First-principles data

Q: What does GGA-PBEsol give for AlTi4C2O (P-6m2, No. 187)?
A: The bulk modulus is 182 GPa.

Q: What does GGA-PBEsol give for AlNa2F6 (P-3m1, No. 164) (at 15 GPa)?
A: The bulk modulus is 119 GPa.

Task: estimate the PET-OMat-S (machine-learned potential) result for MoW4Nb3 (P4/mmm, No. 123).
Answer: bulk modulus 239 GPa

Q: What does PET-MAD-S 1.6 (machine-learned potential) give for RaBi2O6 (P-31m)?
A: The bulk modulus is 69 GPa.

Task: estimate the r²SCAN result for Cu2ThP2 (P-3m1, No. 164) (remark: doubtful: the result may have an error that comes from the set-up or the analysis).
Answer: bulk modulus 104 GPa

Task: estimate the GGA-PBEsol result for InFe2Si (P4/mmm, No. 123).
Answer: bulk modulus 152 GPa

Q: What does SevenNet-l3i5 (machine-learned potential) give for Cu4RuTa (F-43m, No. 216)?
A: The bulk modulus is 254 GPa.

Q: What does GGA-PBEsol give for LiNi8 (I4/mmm, No. 139)?
A: The bulk modulus is 188 GPa.